DFT results

DFT-r2SCAN run on monoclinic CaP6Pt (C2/m), lattice fixed to that of SrPtP6 finished: mean nearest-neighbor separation = 2.361 angstrom, mean Ca-site bond distance (CN = 6) = 3.103 angstrom
DFT-PBEsol run on Mo2FeTe4 (P-1) finished: average volume per atom = 23.5 Å³/atom
r²SCAN+rVV10 run on monoclinic Al2Mo2TaW3 (C2) finished: DOS near EF (about ±0.2 eV) = 0.297 states/eV per atom
HSE06+D3 run on tetragonal CH4N2Se (P-421m), biaxial ε∥ = +1%, (001) plane finished: calculated direct band gap = 4.730 eV, mh* (harmonic average over directions) = 2.295 m_e
MACE-MPA-0 (machine-learned potential) run on TiFe4In (F-43m), +2.4% biaxial strain in the (111) plane, other dimensions held finished: strain energy = 16.28 meV per atom, average in-plane normal stress (+ tensile, − compressive) = 7.680 GPa
DFT (LDA) run on C10H12As2O8S2 (P-1) finished: electron effective mass = 1.38 m_e
DFT-r2SCAN run on tetragonal CoFe4Sb4 (I4/m) finished: average volume per atom = 18.8 Å³/atom
r²SCAN+D3(BJ) run on orthorhombic C2Cl4N3P (Cmcm), under 2 GPa finished: mh* (harmonic average over directions) = 1.527 m_e
PBEsol+D3(BJ) run on trigonal F6GeNaRb (P312) finished: calculated band gap = 6.12 eV
WC run on monoclinic HgRb2Se2 (C2/m) finished: calculated direct band gap = 1.489 eV
PET-OMat-S (machine-learned potential) run on cubic AuSn (Pm-3m) finished: Voigt–Reuss–Hill shear modulus = 2.98 GPa, VRH-averaged elastic modulus E = 8.82 GPa, ΔE relative to P63/mmc = 131.8 meV per atom, νH = 0.480, longitudinal acoustic velocity (polycrystalline average) = 2.562 km/s, transverse sound velocity vt of the polycrystalline aggregate = 0.505 km/s [experiment: AuSn (δ, P63/mmc): Young's modulus 87 GPa (bulk specimen, nanoindentation), Poisson's ratio 0.3 (bulk specimen, resonance)]
DFT-HSE06 run on orthorhombic Au2CdS4Sn (Pmn21), lattice fixed to that of Au2CdGeS4 finished: calculated direct band gap = 1.747 eV
DFT-r2SCAN run on tetragonal As2NiRuTi2 (I-42d) finished: formation enthalpy = -0.82 eV/atom
MACE-MPA-0 (machine-learned potential) run on triclinic La4Pd3Rh (P-1) finished: average volume per atom = 25.6 Å³/atom
DFT-r2SCAN run on trigonal AgCrI6Rb2 (P-3m1), collinear AFM, moments changing sign from one (0001) plane to the next finished: average volume per atom = 40.5 Å³/atom
DFT-PBEsol run on tetragonal BaFGeSc (P4/nmm) finished: Voigt–Reuss–Hill shear modulus = 23.14 GPa, VRH-averaged elastic modulus E = 58.95 GPa, C11 = 90.76 GPa, C12 = 22.83 GPa, C13 = 32.08 GPa